4H-SiC, Fᵢ center, 4H polytype, charge +1, atom: F with 1 C at 1.50 Å and 1 Si at 1.68 Å, part of the defect by HSE06 ΔSCF on r2SCAN geometries (remark: such values missed their lab check, which had only other elements) => F 1s XPS chemical shift vs. F on the C site (q = +1) 0.52 eV
reaction [CoF₂(H₂O)₄]⁺ + F⁻ ⇌ [CoF₃(H₂O)₃] + H₂O in aqueous solution by ωB97M-V/SMD//B3LYP-D4 with no outer waters (remark: this method missed its lab check; the method's mean absolute error on like measurements is 8.1 log units) => log10 of the complex formation constant at 25 °C 15.8, standard-state reaction Gibbs free energy (25 °C) -90.3 kJ mol⁻¹
a-InGaZnO₄ (low density, 4.75 g/cc), In atom (bonded to 6 O; 2.81 Å from the defect) at interstitial H (charge -1; as a hydroxyl; nearest metals Zn at 2.4 Å, In at 2.7 Å, In at 2.8 Å, Zn at 2.9 Å and In at 2.9 Å) by LAK on r2SCAN geometries (remark: such values missed their lab check, which had only other elements; a learned potential made the glass; metals trap two of the electrons, and in HSE06 such forms are almost never as stable as charge +1; includes a lasting rearrangement of the glass) => C_Q (e²qQ/h) of ¹¹⁵In 44 MHz
amorphous Ga-Zn oxide (Ga:Zn = 2:1), O atom (bonded to 3 Ga; 2.65 Å from the defect) at an O vacancy (charge +2; the missing O was bonded to 2 Ga and 2 Zn; nearest metals Ga at 1.8 Å, Zn at 2.3 Å, Zn at 2.6 Å, Ga at 2.6 Å and Zn at 3.0 Å) by DFT-r2SCAN (remark: such values missed their lab check; a learned potential made the glass; includes a lasting rearrangement of the glass) => NQCC C_Q for ¹⁷O 6.57 MHz, electric field gradient asymmetry parameter 0.22
gaseous Mg(NCO)2, name: bis(isocyanato)magnesium by ωB97M-V without VV10//ωB97X-D3(BJ) (remark: not checked against measurements) => static electronic polarizability (αxx + αyy + αzz)/3 8.88 Å³
Cu_W substitutional defect in amorphous W₂C, sample mean, one value per site by PBEsol on r2SCAN geometries (remark: not checked against measurements; a learned potential made the glass; some hops end in hardly any well; sites were chosen for an easy hop of the host's atom) => Em into a neighbouring V_W 0.24 eV
rock-salt TiN, O_N–V_N complex, in the energetically most favorable arrangement on its migration route by DFT-r2SCAN (remark: a rival form or path lies close; not checked against measurements) => trace of the relaxation volume tensor 0.2 Å³
TiSi (space group No. 62), freestanding 0.73 nm (010) film, 4-atomic-layer-thick film by PBEsol on rescaled r2SCAN geometries => Fermi-level DOS per atom 0.526 states/(eV atom)
gas-phase DI channel e⁻ + GeFCl₂ → 2e⁻ + GeCl₂⁺ + F by r2SCAN-D4//ωB97X-D3(BJ) (remark: not checked against measurements) => thermochemical threshold at 0 K 13.33 eV
O vacancy with added H near the interface of La-doped HfO2/SiO2 on Si(001), 0.2 Å into the amorphous HfO2 from interface 2, the first interface of SiO2 with HfO2 by DFT-r2SCAN (remark: one site in one model; includes a wider rearrangement of the stack; a lower structure may be missing; the passivant doesn't stay bonded at the defect; its depth differs with its charge; not checked against measurements) => binding energy (positive if bound) relative to interstitial H 4.2 Å into the amorphous HfO2 (Fermi level at the VBM of Si) -0.17 eV
aqueous conversion of [Fe(NH3)(OH)(H2O)3]⁺ (trigonal bipyramidal, quintet) to [Fe(NH3)(OH)(H2O)4]⁺ (octahedral, quintet), water in the balanced reaction taken as liquid by PBE0-D3(BJ)/SMD//B3LYP-D4 with no outer waters (remark: not checked against measurements) => ΔG°(25 °C) 6.4 kJ mol⁻¹
loss of one Cl atom from adsorbed WOCl₄ to the W(110) surface, leaving WOCl₃* and Cl* by harmonic transition-state theory on optB88-vdW//rev-vdW-DF2 (remark: the same calculation in rev-vdW-DF2 missed its lab check on barriers; it probably has a faster way to split; no saddle, as the path falls straight to the products) => log10 of the reverse rate constant in s⁻¹ at 300 °C, per site at unit coverages 2.5, log10 γ at 300 °C, γ = reaction probability per gas-surface collision 0.0